First-principles data

BaCu$_{2}$O$_{2}$ (I4$_{1}$/amd), +3% [001] uniaxial strain by HSE => strain averaged over the two transverse directions -1.409 %
In6AlSb7 (R3m), -0.75% uniaxial strain along [1-100] by r²SCAN => strain averaged over the two transverse directions 0.201 %
CeCoNiAs$_{2}$ (P4/nmm), -2.4% [110] uniaxial strain by r²SCAN => strain averaged over the two transverse directions 0.835 %
TiCo5Al4 (P4/mmm), +3% uniaxial strain along [110] by GGA-PBEsol => strain averaged over the two transverse directions -0.600 %
Nb$_{4}$W$_{5}$ (I4/mmm), +1.2% [110] uniaxial strain by r²SCAN => strain averaged over the two transverse directions -0.423 %
Cs$_{2}$LiRhF$_{6}$ (P$\bar{3}$m1), +1% [11$\bar{2}$0] uniaxial strain by GGA-PBEsol => strain averaged over the two transverse directions -0.242 %
Al$_{6}$Si$_{5}$ (R$\bar{3}$c), +2% [0001] uniaxial strain by HSE => strain averaged over the two transverse directions -0.447 %
TaCu$_{5}$ (P$\bar{6}$2m), +2% [0001] uniaxial strain by r²SCAN => strain averaged over the two transverse directions -0.402 %
Nb$_{2}$Mo$_{5}$ (I4/mmm), +1.6% [110] uniaxial strain by r²SCAN => strain averaged over the two transverse directions -0.523 %
InGa$_{5}$B$_{2}$P$_{8}$ (R3m), -1.6% [0001] uniaxial strain by r²SCAN => strain averaged over the two transverse directions 0.346 %
Ni$_{2}$Mo$_{3}$O$_{8}$ (P6$_{3}$mc), +1% [0001] uniaxial strain by r²SCAN (remark: doubtful: a label or description may not fit the structure that was computed) => strain averaged over the two transverse directions -0.237 %
CdZrN$_{2}$ (I4$_{1}$/amd), +1.5% [001] uniaxial strain by HSE => strain averaged over the two transverse directions -0.394 %